{"formula": "Ti3Zr2Ge4", "sg": "P21/c", "case": "(010) slab, 3.4 Å film", "xc": "DFT-PBEsol", "surface energy [J/m2]": 2.28}
{"formula": "InCuPd2", "sg": "P3m1", "case": "(11-20) slab, 7.3 Å film", "xc": "DFT-HSE06", "remark": "doubtful: it includes the strain energy of another functional's geometry", "surface energy [J/m2]": 0.79}
{"formula": "NiRuSc2", "sg": "P4/mmm", "case": "(110) slab, 11.2 Å film", "xc": "BEEF-vdW", "remark": "doubtful: it includes the strain energy of another functional's geometry", "surface energy [J/m2]": 1.79}
{"formula": "TiAg2Cu3Al4", "sg": "Cm", "case": "(010) surface, 8.3 Å film", "xc": "DFT-r2SCAN", "surface energy [J/m2]": 1.15}
{"formula": "PtMoHf2Si2", "sg": "Pmc21", "case": "(110) slab, 10.1 Å film", "xc": "SCAN+rVV10", "remark": "doubtful: it includes the strain energy of another functional's geometry", "surface energy [J/m2]": 2.78}
{"formula": "Ga2Pd2PtRh", "sg": "Pmc21", "case": "(110) slab, 3.6 Å film", "xc": "r2SCAN+SOC", "remark": "doubtful: it includes the strain energy of another functional's geometry", "surface energy [J/m2]": 1.78}
{"formula": "MoPd7", "sg": "I4/mmm", "case": "(100) surface, 9.7 Å film", "xc": "SevenNet-l3i5 (machine-learned potential)", "surface energy [J/m2]": 1.33}
{"formula": "PtIr2", "sg": "P-3m1", "case": "(0001) slab, 13.4 Å film", "xc": "HISS", "remark": "doubtful: it includes the strain energy of another functional's geometry", "surface energy [J/m2]": 3.33}
{"formula": "RbGaPH", "sg": "P3m1", "case": "(11-20) surface, 3.9 Å film", "xc": "PET-MAD-S 1.6 (machine-learned potential)", "surface energy [J/m2]": 0.43}
{"formula": "Pb3SSeTe", "sg": "P21/m", "case": "(110) slab, 7.7 Å film", "xc": "DFT-r2SCAN", "surface energy [J/m2]": 0.25}
{"formula": "Nb3PdS6", "sg": "R-3", "case": "(11-20) surface, 5.8 Å film", "xc": "DFT-r2SCAN", "surface energy [J/m2]": 0.50}
{"formula": "ordered SrSe0.8Te0.2", "sg": "I4/m", "case": "(001) slab, 9.4 Å film", "xc": "r2SCAN+D3(BJ)", "surface energy [J/m2]": 0.49}
{"formula": "ZrCuP2", "sg": "P4/nmm", "case": "(100) slab, 3.6 Å film", "xc": "DFT-r2SCAN", "surface energy [J/m2]": 1.36}
{"formula": "La4Zn2In", "sg": "R-3m", "case": "(0001) surface, 8.4 Å film", "xc": "SevenNet-0 (machine-learned potential)", "surface energy [J/m2]": 0.46}
{"formula": "In2Sc3Se6", "sg": "C2/m", "case": "(010) slab, 11.5 Å film", "xc": "DFT-PBEsol", "surface energy [J/m2]": 0.78}
{"formula": "PdNbSi", "sg": "P-62m", "case": "(10-10) slab, 3.7 Å film", "xc": "DFT-r2SCAN", "surface energy [J/m2]": 2.14}
{"formula": "Mg4YPt2", "sg": "P42/mnm", "case": "(001) surface, 6.7 Å film", "xc": "PET-OMAD-S (machine-learned potential)", "surface energy [J/m2]": 1.09}
{"formula": "Sc2AsSe", "sg": "R-3m", "case": "(11-20) slab, 7.6 Å film", "xc": "DFT-r2SCAN", "surface energy [J/m2]": 1.23}
{"formula": "Ir2Cu3Al3", "sg": "P3m1", "case": "(11-20) surface, 6.2 Å film", "xc": "DFT-HSE06", "remark": "doubtful: it includes the strain energy of another functional's geometry", "surface energy [J/m2]": 1.63}
{"formula": "Cu8Pd", "sg": "I4/mmm", "case": "(100) slab, 7.6 Å film", "xc": "DFT-r2SCAN", "surface energy [J/m2]": 1.81}
{"formula": "Al4Ni2RhIr", "sg": "R-3m", "case": "(11-20) slab, 8.3 Å film", "xc": "r2SCAN+rVV10", "surface energy [J/m2]": 1.89}
{"formula": "SrBaLi2Sb2", "sg": "P-3m1", "case": "(11-20) slab, 9.7 Å film", "xc": "HISS", "remark": "doubtful: it includes the strain energy of another functional's geometry", "surface energy [J/m2]": 0.61}
{"formula": "RhMoP", "sg": "Pnma", "case": "(010) slab, 3.9 Å film", "xc": "DFT-HSE06", "remark": "doubtful: it includes the strain energy of another functional's geometry", "surface energy [J/m2]": 2.42}
{"formula": "Ru3Ta2La", "sg": "P4/mmm", "case": "(110) slab, 6.6 Å film", "xc": "TM", "remark": "doubtful: it includes the strain energy of another functional's geometry", "surface energy [J/m2]": 2.35}